Computed values

When trigonal Sr2PdPtO6 in P312, no. 149 is calculated with r2SCAN+D3(BJ), the formation energy is -1.7 eV/atom.